First-principles data

| crystal | symmetry | system | theory | remark | m_e* [mₑ] | measured |
|---|---|---|---|---|---|---|
| MgZn2HgSe4 | I-4 | - | DFT-PBEsol | - | 0.08 | - |
| Sr3As2 | P-3m1 | - | TASK | - | 0.43 | - |
| rubidium chloride | R3m | - | r2SCAN+D3(BJ)-ATM | - | 0.44 | RbCl (Fm-3m): electron mass = 1.03 m_e (polaron mass, cyclotron resonance) |
| CdZn4Se3Te2 | Cm | +1.6% (001) biaxial strain | DFT (LDA) | - | 0.05 | - |
| YTaS4 | P2/m | - | r2SCAN+D3(BJ) | - | 0.43 | - |
| orthorhombic SrSnO3 | Pnma | +1.8% shear strain between [001] and [010] | DFT-r2SCAN | - | 0.36 | - |
| InSeCl | P3m1 | - | DFT (LDA) | doubtful: it relaxed to a cell whose proportions differ from the given one's by over 8% | 0.20 | - |
| Ba3SrGe2O8 | Amm2 | +3% shear strain between [100] and [010] | DFT-PBEsol | - | 0.42 | - |